crystal, case, theory, remark, "d(Ga-N) of the new bond, product [Å]", "d(C-Ga) of the new bond, product [Å]"
clean Al0.5Ga0.5N(10-10), "reaction Ga(CH3)3(g) → Ga(CH3)2* + CH3* (dissociative adsorption; Ga(CH3)2 goes to the N atom and CH3 to the Ga atom) at two bonded surface atoms (bare Ga and bare N), 1.27 nm² cell", r²SCAN+rVV10, one random arrangement of the alloy, 1.86, 1.97